Formula; Symmetry; System; Theory; Remark; Result
weberite-type NbLa3O7; #62; mobile holes (h⁺); r2SCAN + SOC; -; "maximum power factor per unit relaxation time (PF/τ) at 300 K 8.5 ×10¹⁰ W/(m K² s); maximum power factor per unit relaxation time (PF/τ) at 600 K 13 ×10¹⁰ W/(m K² s); maximum power factor per unit relaxation time (PF/τ) at 900 K 14 ×10¹⁰ W/(m K² s)"
TiSrTeO6; #149; -; r2SCAN meta-GGA; -; "maximum thickness-shear electromechanical coupling coefficient k² 0.0 %; largest thin-film piezoelectric coefficient e31,f 0.05 C m⁻²; (e31,f²/ε)_max 0.02 GPa"
Sb2Se2S; R3m; -; r2SCAN+rVV10; -; formation energy -0.3 eV per atom
TiNiGe; Pnma; -; r2SCAN + SOC; The undoped crystal's own electrons and holes change the coefficient by 10 μV/K or more up to 10²¹ per cm³ at 300 K, up to 10²¹ at 600 K and up to 10²¹ at 900 K, and the second set's often at heavier doping and lower temperature too. Those values, of which some even have their sign reversed, hang on the overlap, and on giving electrons and holes the same relaxation time. HSE06 gives these bands no gap; "undoped electrical conductivity over relaxation time along the c axis at 300 K 16 ×10¹⁸ per Ω m s; undoped electrical conductivity over relaxation time along the c axis at 600 K 22 ×10¹⁸ per Ω m s; undoped electrical conductivity over relaxation time along the c axis at 900 K 30 ×10¹⁸ per Ω m s"